Calculated properties

Task: estimate the rSCAN result for the platinum tantalum oxide PtTa₂O₆ (P4₂/mnm) (remark: doubtful: a missing or small moment may come from starting with too little spin, or none).
Answer: density of states within about 0.4 eV of the Fermi level 0.434 states/eV per atom

Task: estimate the r²SCAN result for the barium vanadium oxide Ba₅V₅O₁₄ (P-3m1) (+1.5% equibiaxial strain in (0001)).
Answer: computed band gap 0.0 eV

Task: estimate the PBEsol result for the lead scandium oxide Pb₂Sc₂O₅ (P4/mmm).
Answer: formation energy -2.3 eV per atom

Q: What does PBEsol give for Rh2PbAs (Pmc21) (on the lattice of Rh2GeAs)?
A: The density of states within about 0.2 eV of the Fermi level is 0.240 states/eV per atom.